B1 ZnO, biaxially strained by -1.6% in the (001) plane
functional: GGA-PBEsol
density: 7.010 g/cc
mean nearest-neighbour distance: 2.103 Å
shortest center-to-vertex distance in the O coordination polyhedron: 2.103 Å
first-shell O bond distance (max.): 2.180 Å
relative change in the (001) interplanar spacing: 1.998 %
measured: unstrained ZnO (rock salt, Fm-3m): density 6.91 g/cm³

NbZr3O8 in Pmm2, #25
functional: GGA-PBEsol
density: 6.274 g/cc
mean nearest-neighbour distance: 2.058 Å
length of lattice vector a: 3.576 Å
unit cell dimension b: 7.143 Å
lattice parameter c: 5.125 Å
average Nb-site bond length (4 nearest neighbors): 2.032 Å

ordered In0.5Ga1.5SbN3 in P3m1, #156
functional: GGA-PBEsol
density: 6.534 g/cc
mean nearest-neighbour distance: 2.050 Å
length of lattice vector a: 3.274 Å
lattice parameter c: 17.83 Å
average Sb-site bond length (4 nearest neighbors): 2.262 Å

Li2MnF6 in P-31c
functional: GGA-PBEsol
density: 3.252 g/cc
mean nearest-neighbour distance: 1.865 Å
length of lattice vector a: 4.930 Å
lattice parameter c: 8.872 Å
shortest interatomic distance involving Mn: 1.813 Å

CaK2H2I2 in P4/mmm, #123
functional: PBE+D3(BJ)
density: 2.788 g/cc
mean nearest-neighbour distance: 2.779 Å
length of lattice vector a: 4.644 Å
lattice parameter c: 10.33 Å
average distance from the I site to its first coordination shell: 3.104 Å

Al8Cu4La in I4/mmm, #139
functional: r²SCAN
density: 5.030 g/cc
mean nearest-neighbour distance: 2.634 Å
length of lattice vector a: 8.857 Å
lattice parameter c: 5.125 Å
average La-site bond length (20 nearest neighbors): 3.268 Å

Y2O3 in R-3c
functional: GGA-PBEsol
density: 5.253 g/cc
mean nearest-neighbour distance: 2.224 Å
length of lattice vector a: 5.753 Å
lattice parameter c: 14.94 Å
average Y-site bond length (6 nearest neighbors): 2.279 Å
measured: Y2O3 (Ia-3): density 5061 kg/m³ (single crystal, 300 K)

ordered CdS0.75Se0.25 in Pm, #6
functional: GGA-PBEsol
density: 5.073 g/cc
mean nearest-neighbour distance: 2.534 Å
length of lattice vector a: 6.792 Å
unit cell dimension b: 4.167 Å
lattice parameter c: 7.225 Å
∠(a, c) of the conventional cell: 90.04 degrees

W5SnSi9 in Fmm2
functional: GGA-PBE
density: 9.973 g/cc
mean nearest-neighbour distance: 2.607 Å
length of lattice vector a: 4.637 Å
unit cell dimension b: 23.13 Å
lattice parameter c: 8.014 Å
average Sn-site bond length (10 nearest neighbors): 2.715 Å

CSi3 in R3m, #160
functional: GGA-PBE
density: 2.694 g/cc
mean nearest-neighbour distance: 2.031 Å
length of lattice vector a: 3.407 Å
lattice parameter c: 17.71 Å
average C-site bond length (4 nearest neighbors): 2.012 Å

Sb in Im-3m
functional: GGA-PBE
remark: doubtful
density: 7.480 g/cc
measured: Sb (grey, R-3m): density 6.69 g/cm³

ordered Sn1.5Ge0.5C in Cmc21, #36
functional: GGA-PBEsol
density: 6.526 g/cc
mean nearest-neighbour distance: 2.263 Å
length of lattice vector a: 3.491 Å
unit cell dimension b: 22.82 Å
lattice parameter c: 5.785 Å
average distance from the Sn site to its first coordination shell: 2.177 Å